First-principles data

Formula	Case	Theory	Remark	Result
Sb_6 on clean rutile TiO2(110)	lowest form found, unreacted with the surface	DFT (PBEsol)	the same calculation in r2SCAN+rVV10 missed its lab check; depends on the slab's thickness	energy gain per atom on clustering of isolated adatoms (positive if clustering is favourable) 1.11 eV; reaction energy for cluster(N) → cluster(N−1) + isolated adatom, all adsorbed 0.95 eV; average energy per atom needed to remove all atoms of the cluster from the surface to vacuum as free atoms 2.72 eV; fragmentation energy into adsorbed clusters of 4 and 2 atoms 1.21 eV; fragmentation energy into adsorbed clusters of 3 and 3 atoms 0.59 eV
a 2-atom Rh cluster on α-cristobalite SiO2(101) with 4.9 NH2 per nm²	lowest form found, unreacted with the surface	DFT (PBEsol)	the same calculation in r2SCAN+rVV10 missed its lab check; may include a change of the surface itself; an atom lies within the surface; the surface is metastable, as it has a lower form	energy gain per atom on clustering of isolated adatoms (positive if clustering is favourable) 0.86 eV; reaction energy for cluster(N) → cluster(N−1) + isolated adatom, all adsorbed 1.72 eV; energy per atom relative to the bulk metal 2.83 eV; average energy per atom needed to remove all atoms of the cluster from the surface to vacuum as free atoms 3.84 eV
Fe3 cluster adsorbed on clean TiC(100)	lowest form found, unreacted with the surface	RPBE	the same calculation in r2SCAN+rVV10 missed its lab check	energy gain per atom on clustering of isolated adatoms (positive if clustering is favourable) 0.50 eV; reaction energy for cluster(N) → cluster(N−1) + isolated adatom, all adsorbed 0.99 eV; energy per atom relative to the bulk metal 1.18 eV; average energy per atom needed to remove all atoms of the cluster from the surface to vacuum as free atoms 3.09 eV
a 2-atom Ti cluster on bare tetragonal W2N(001), of the β-Mo2N type	lowest form found, unreacted with the surface	RPBE	the same calculation in r2SCAN+rVV10 missed its lab check; the intact adatom is only metastable; rests on an intact structure that is metastable against reacting with the surface; the surface is metastable, as it has a lower form	energy gain per atom on clustering of isolated adatoms (positive if clustering is favourable) 0.11 eV; reaction energy for cluster(N) → cluster(N−1) + isolated adatom, all adsorbed 0.21 eV
3-atom Ta cluster on bare CoSi2(111), ending in a Si-Co-Si trilayer	lowest form found, unreacted with the surface	r2SCAN+rVV10	this method missed its lab check; a much lower form counts as reacted only by a slightly stretched bond; rests on an intact structure that is metastable against reacting with the surface	energy gain per atom on clustering of isolated adatoms (positive if clustering is favourable) -0.81 eV; reaction energy for cluster(N) → cluster(N−1) + isolated adatom, all adsorbed 0.13 eV; energy per atom relative to the bulk metal 0.46 eV; average energy per atom needed to remove all atoms of the cluster from the surface to vacuum as free atoms 7.85 eV
a 5-atom Mn cluster on Ru(0001), with a full layer of H in fcc hollows	lowest form found, unreacted with the surface	r2SCAN+rVV10	this method missed its lab check; a larger cell may hold a lower, longer shape; rests on an intact structure that is metastable against reacting with the surface	energy gain per atom on clustering of isolated adatoms (positive if clustering is favourable) 0.39 eV; reaction energy for cluster(N) → cluster(N−1) + isolated adatom, all adsorbed 0.52 eV; average energy per atom needed to remove all atoms of the cluster from the surface to vacuum as free atoms 3.01 eV; fragmentation energy into adsorbed clusters of 3 and 2 atoms 0.78 eV
a 5-atom Re cluster on Ir(111)	lowest form found, unreacted with the surface	r2SCAN+rVV10	this method missed its lab check	energy gain per atom on clustering of isolated adatoms (positive if clustering is favourable) 1.01 eV; reaction energy for cluster(N) → cluster(N−1) + isolated adatom, all adsorbed 1.58 eV; energy per atom relative to the bulk metal 1.40 eV; average energy per atom needed to remove all atoms of the cluster from the surface to vacuum as free atoms 6.56 eV; fragmentation energy into adsorbed clusters of 3 and 2 atoms 2.03 eV
cluster of 3 In atoms on Rh(111)	lowest form found, unreacted with the surface	r2SCAN+rVV10	this method missed its lab check; the slab's magnetism may be an artefact	energy gain per atom on clustering of isolated adatoms (positive if clustering is favourable) 0.06 eV; reaction energy for cluster(N) → cluster(N−1) + isolated adatom, all adsorbed 0.11 eV; average energy per atom needed to remove all atoms of the cluster from the surface to vacuum as free atoms 3.79 eV
Rh_4 cluster on the bare (0001) surface of hexagonal La2O3	lowest form found, unreacted with the surface	r2SCAN+rVV10	this method missed its lab check	energy gain per atom on clustering of isolated adatoms (positive if clustering is favourable) 1.12 eV; reaction energy for cluster(N) → cluster(N−1) + isolated adatom, all adsorbed 1.83 eV; energy per atom relative to the bulk metal 2.26 eV; average energy per atom needed to remove all atoms of the cluster from the surface to vacuum as free atoms 3.53 eV; fragmentation energy into adsorbed clusters of 2 and 2 atoms 2.59 eV
a 2-atom Bi cluster on bare InP(110)	lowest form found, unreacted with the surface	DFT (PBEsol)	the same calculation in r2SCAN+rVV10 missed its lab check	energy gain per atom on clustering of isolated adatoms (positive if clustering is favourable) 0.34 eV; reaction energy for cluster(N) → cluster(N−1) + isolated adatom, all adsorbed 0.68 eV; average energy per atom needed to remove all atoms of the cluster from the surface to vacuum as free atoms 2.48 eV
cluster of 5 Mn atoms on Ta(110)	lowest form found, unreacted with the surface	DFT (PBEsol)	the same calculation in r2SCAN+rVV10 missed its lab check; its magnetic state differs between methods	energy gain per atom on clustering of isolated adatoms (positive if clustering is favourable) 0.24 eV; reaction energy for cluster(N) → cluster(N−1) + isolated adatom, all adsorbed 0.43 eV; average energy per atom needed to remove all atoms of the cluster from the surface to vacuum as free atoms 4.05 eV; fragmentation energy into adsorbed clusters of 3 and 2 atoms 0.50 eV
a 2-atom Cu cluster on hydroxylated monoclinic HfO2(-111), with 2.3 terminal OH and 2.3 bridging OH per nm²	lowest form found, unreacted with the surface	r2SCAN+rVV10	this method missed its lab check	energy gain per atom on clustering of isolated adatoms (positive if clustering is favourable) 0.96 eV; reaction energy for cluster(N) → cluster(N−1) + isolated adatom, all adsorbed 1.93 eV